Calculated properties

1. gaseous TiBr2, name: titanium dibromide: ωB97M-V//ωB97X-D3(BJ) (remark: a ground state's spin is unsure) Ti(3d) character of the attached electron's orbital at the anion's equilibrium geometry 94 %, root-mean-square (RMS) radius of the orbital occupied by the extra electron in the geometry-optimized anion 1.2 Å
2. gaseous TiI4, name: titanium tetraiodide: ωB97M-V//ωB97X-D3(BJ) Ti(3d) character of the attached electron's orbital at the anion's equilibrium geometry 74 %, I(5p) character of the attached electron's orbital at the anion's equilibrium geometry 20 %, proportion of the added electron's orbital lying outside the occupied shells of the free atoms at the optimized anion geometry 6 %, root-mean-square (RMS) radius of the orbital occupied by the extra electron in the geometry-optimized anion 1.5 Å
3. gaseous TiCpF, name: (cyclopentadienyl)fluorotitanium: ωB97M-V//ωB97X-D3(BJ) (remark: a ground state's spin is unsure) Ti(3d) character of the attached electron's orbital at the anion's equilibrium geometry 87 %, C(2p) character of the attached electron's orbital at the anion's equilibrium geometry 9 %, root-mean-square (RMS) radius of the orbital occupied by the extra electron in the geometry-optimized anion 1.4 Å
4. gaseous TiCl3(NEt2), name: trichloro(diethylamido)titanium: ωB97M-V//ωB97X-D3(BJ) Ti(3d) character of the attached electron's orbital at the anion's equilibrium geometry 80 %, Cl(3p) character of the attached electron's orbital at the anion's equilibrium geometry 12 %, proportion of the added electron's orbital lying outside the occupied shells of the free atoms at the optimized anion geometry 8 %, root-mean-square (RMS) radius of the orbital occupied by the extra electron in the geometry-optimized anion 1.3 Å